DFT results

Calculations on a surface Hf atom (bonded to 6 O, and to N of the adsorbate; 1.1 Å below the adsorbate-free surface's top heavy atom) beside intact adsorbed NH3 on hydroxylated monoclinic HfO2(001) surface (7.6 bridging OH/nm²) (coverage 0.95 per nm²) with HSE06 ΔSCF on r2SCAN+rVV10 geometries (remark: its lab check passed, but had no case like this; less sure for a transition metal in a compound) yield a Hf 4f7/2 binding energy shift relative to the substrate peak of -0.02 eV. Calculations on a Hf atom (in C7H12HfNO; bonded to N, O and 5 C, and to 2 O of the surface) of the adsorbed product of the step O-Hf(C5H5)(NMe2)2* + H2O → O-Hf(C5H5)(NMe2)(OH)* + HNMe2 (earlier: HfCp(NMe2)3 binds at O-H and loses NMe2 as HNMe2) on a-Ta2O5 functionalized with OH at 4.7 groups/nm² (coverage 0.79 per nm²) with HSE06 ΔSCF on r2SCAN+rVV10 geometries (remark: not checked against measurements; one small patch, and a learned potential made the glass; the surface is metastable, as it has a lower form; the product may have lower forms; less sure for a transition metal in a compound) yield a Hf 4f7/2 XPS chemical shift relative to hafnium bonded to 3 N and 5 C in gaseous cyclopentadienyl tris(dimethylamino)hafnium of 0.69 eV. With r2SCAN ΔSCF on r2SCAN+rVV10 geometries, we obtain for a Hf atom (in Cl2HHfO; bonded to O and 2 Cl, and to 3 O of the surface) of the adsorbed product of the step O-HfCl3* + H2O → O-HfCl2(OH)* + HCl (earlier: HfCl4 binds at O-H and loses Cl as HCl) on hydroxylated monoclinic ZrO2(001) surface (7.5 bridging OH/nm²) (coverage 0.93 per nm²) (remark: not checked against measurements; the product may have lower forms; less sure for a transition metal in a compound) a ΔBE(Hf 4f7/2) vs. gas-phase HfCl4 (reference Hf bonded to 4 Cl) of -2.51 eV, a Hf 4f7/2 XPS shift due to initial-state effects, relative to Hf with 4 bonded Cl neighbors in HfCl4 vapor of -1.44 eV and a Hf 4f7/2 core-level shift minus its initial-state part, relative to Hf bonded to 4 Cl in gas-phase HfCl4 of -1.07 eV. Calculations on a Hf atom (in C8H21HfN2S; bonded to 2 N and S, and to 2 O of the surface) of the adsorbed product of the step O-Hf(NEt2)3* + H2S → O-Hf(NEt2)2(SH)* + HNEt2 (earlier: Hf(NEt2)4 binds at O-H and loses NEt2 as HNEt2) on α-cristobalite SiO2(101) surface with 4.9 single silanol groups per nm² (coverage 0.61 per nm²) with PBEsol ΔSCF on r2SCAN+rVV10 geometries (remark: not checked against measurements; the product may have lower forms; less sure for a transition metal in a compound) yield a core-level Hf 4f7/2 binding-energy shift (relative to Hf bonded to 4 N in gaseous Hf(NEt2)4) of 0.90 eV. With PBEsol ΔSCF on r2SCAN+rVV10 geometries, we obtain for a Hf atom (in Cl2HHfO; bonded to O and 2 Cl, and to 3 O of the surface) of the adsorbed product of the step O-HfCl3* + H2O → O-HfCl2(OH)* + HCl (earlier: HfCl4 binds at O-H and loses Cl as HCl) on a-InGaZnO4 functionalized with OH at 6.9 groups/nm² (coverage 0.86 per nm²) (remark: not checked against measurements; one small patch, and a learned potential made the glass; the surface is metastable, as it has a lower form; the product may have lower forms; less sure for a transition metal in a compound) a ΔBE(Hf 4f7/2) vs. gas-phase HfCl4 (reference Hf bonded to 4 Cl) of -3.17 eV. Calculations on a Hf atom (bonded to 3 N and 5 C) of intact adsorbed HfCp(NMe2)3 on clean InP(110) surface (coverage 0.68 per nm²) with PBEsol ΔSCF on r2SCAN+rVV10 geometries (remark: not checked against measurements; less sure for a transition metal in a compound) yield a Hf 4f7/2 XPS chemical shift relative to hafnium bonded to 3 N and 5 C in gaseous cyclopentadienyl tris(dimethylamino)hafnium of 0.65 eV. Calculations on a Hf atom (bonded to 4 O, and to O of the surface) of intact adsorbed Hf(OtBu)4 on Ru(0001) slab with an ordered (2×2) overlayer of O adatoms in threefold hcp positions (¼ monolayer) (coverage 0.57 per nm²) with RPBE ΔSCF on r2SCAN+rVV10 geometries (remark: not checked against measurements; a bond of the surface opens; less sure for a transition metal in a compound) yield a core-level Hf 4f7/2 binding-energy shift (relative to Hf bonded to 4 O in gaseous Hf(OtBu)4, after adding the adsorbate-free surface's work function) of -0.12 eV. With PBEsol ΔSCF on r2SCAN+rVV10 geometries, we obtain for a Hf atom (bonded to 3 N and C, and to 3 N of the surface) of intact adsorbed HfCp(NMe2)3 on pristine (0001) facet of β-phase Si3N4 (coverage 0.67 per nm²) (remark: not checked against measurements; the surface is metastable, as it has a lower form; partly dissociated, with a bond stretched by over 18%; at best metastable, as a reacted form is lower; less sure, as electrons probably drifted into a level that the hole pulls down; less sure for a transition metal in a compound) a Hf 4f7/2 XPS chemical shift relative to hafnium bonded to 3 N and 5 C in gaseous cyclopentadienyl tris(dimethylamino)hafnium of 1.69 eV. Calculations on a Hf atom (bonded to 4 N, and to 2 Si of the surface) of intact adsorbed Hf(NEtMe)4 on clean (001)-oriented C54 TiSi2 surface (coverage 0.64 per nm²) with PBEsol ΔSCF on r2SCAN+rVV10 geometries (remark: not checked against measurements; the thin slab distorts; the surface is metastable, as it has a lower form; less sure for a transition metal in a compound) yield a core-level Hf 4f7/2 binding-energy shift (relative to Hf bonded to 4 N in gaseous Hf(NEtMe)4, after adding the adsorbate-free surface's work function) of -0.60 eV.